[PBEsol] In3TlBa4Sb4 (space group Cm): density = 6.005 g/cm³, mean distance to the nearest neighbour = 3.139 Å, lattice constant a = 24.07 Å, lattice constant b = 4.733 Å, lattice constant c = 8.184 Å, β of the conventional cell = 109.9 °
[PBEsol+D3(BJ)] Sr3SSe2 (space group P-3m1), external pressure of 2 GPa: volume = 27 Å³/atom
[r2SCAN+rVV10] NbBSe (space group R-3m), +1.5% [1-100] uniaxial strain, lateral dimensions fixed: density of states within about 0.2 eV of the Fermi level = 0.200 states/eV per atom, energy relative to the unstrained cell = 2.944 meV/atom, uniaxial stress, positive in tension = 4.015 GPa
[PET-OMat-S (machine-learned potential)] Mg4IrPtSi2 (space group P-6m2): bulk modulus = 100 GPa
[TPSSh] PbCd2S2Te (space group P3m1): calculated smallest direct gap = 1.188 eV
[PBEsol] HfSiC2 (space group P6_3mc): calculated smallest direct gap = 1.042 eV
[HSE06] InGa2AsSb2 (space group P3m1), -3.6% biaxial strain in the (0001) plane, other dimensions held: density of states within about 0.2 eV of the Fermi level = 0.037 states/eV per atom
[OFR2] CaZn2 (space group Imma): density of states within about 0.2 eV of the Fermi level = 0.505 states/eV per atom
[PBEsol] In2LiSbTe2 (space group I-4m2): lowest optical phonon at the zone centre (negative if imaginary) = 35.33 cm⁻¹
[r2SCAN] ordered MgAl0.5Ga0.5AsO (space group Pc): hole mass (harmonic mean over directions) = 1.344 m_e, highest zone-centre vibration of the computed cell = 606.1 cm⁻¹, energy of mixing from MgGaAsO and MgAlAsO in the Pca21 structure = 0.575 meV/atom
[PBEsol] Mg4GeSe5 (space group I4/m): electron effective mass = 0.34 m_e
[PBEsol] Pt2ZnNb (space group P4/mmm): elastic Debye temperature = 265.9 K
[optB88-vdW] ordered Ga0.6Al0.4P0.8As0.2 (space group R3m): electron effective mass = 0.37 m_e
[AK13] zinc-blende CdTe (space group F-43m), +0.75% shear strain between [110] and [001]: calculated smallest direct gap = 1.837 eV [experiment: unstrained CdTe (zinc blende, F-43m): band gap = 1.5 eV]
[HSE06+D3] MgAt2 (space group P4_2/nmc): volume = 45 Å³/atom
[PET-OMat-S (machine-learned potential)] OsWV4 (space group Cmmm): volume = 14 Å³/atom